{"compound": "freestanding (001)-oriented ZrO2 thin film 8 cation layers thick, cut from the ferroelectric orthorhombic Pca2_1 phase", "system": "uncapped film with its in-plane lattice relaxed, polar direction c, areas of the unrelaxed cut, sides named by that cut's polarization", "method": "r²SCAN+rVV10", "remark": "not checked against measurements; the film left that phase as it relaxed, and what it became depends on the search", "energy gained by relaxing the in-plane lattice [meV per cation]": 34.8}